{"compound": "BaRhSO₆", "space_group": "P312", "system": "+2.25% shear, axes [0001] and [11-20]", "method": "HSE06 hybrid DFT", "magnetization M [μB/atom]": 0.11}
{"compound": "V-Pd-Cu compound VPd₂Cu", "space_group": "Fmmm", "method": "r2SCAN meta-GGA", "magnetization M [μB/atom]": 0.00}
{"compound": "Hf4CrC2N3", "space_group": "I4mm", "system": "on the lattice of Ti4CrC2N3", "method": "HSE06 hybrid DFT", "magnetization M [μB/atom]": 0.26}
{"compound": "Y-Fe-In compound Y₃FeIn₅", "space_group": "P-62m", "method": "PBEsol+SOC", "remark": "not the ground state", "magnetization M [μB/atom]": 0.16}
{"compound": "Ru-Fe-Al compound RuFe₂Al₃", "space_group": "P4/mmm", "method": "DFT-LDA", "magnetization M [μB/atom]": 0.21}
{"compound": "Fe-Pb compound FePb", "space_group": "P6/mmm", "method": "TM", "magnetization M [μB/atom]": 1.15}
{"compound": "Co-Pt-Cu compound Co₂Pt₂Cu", "space_group": "Imm2", "method": "r2SCAN meta-GGA", "magnetization M [μB/atom]": 0.88}
{"compound": "rubidium cadmium cobalt fluoride (Rb₄CdCo₃F₁₂)", "space_group": "P1", "method": "r2SCAN meta-GGA", "magnetization M [μB/atom]": 0.45}